First-principles data

[PW91] NiPdGe2 (Pmc2_1), -2.25% uniaxial strain parallel to [010]: DOS within ~0.2 eV of E_F = 0.247 states/eV per atom
[PBEsol] SiGe (P6_3/mmc), in the SiSn lattice: DOS within ~0.2 eV of E_F = 0.554 states/eV per atom, shear modulus (VRH average) = 15.55 GPa, modulus of elasticity (Hill average) = 38.57 GPa, c11 = 44.14 GPa, c12 = 6.51 GPa, c13 = 19.34 GPa
[PBEsol] LiCd2Al2 (P4/nmm), on the lattice of LiAg2Al2 (remark: doubtful): DOS within ~0.2 eV of E_F = 0.262 states/eV per atom
[PBE] rhombohedral antimony (R-3m), +1.5% uniaxial deformation along [11-20], cell otherwise fixed (remark: doubtful): DOS within ~0.2 eV of E_F = 0.062 states/eV per atom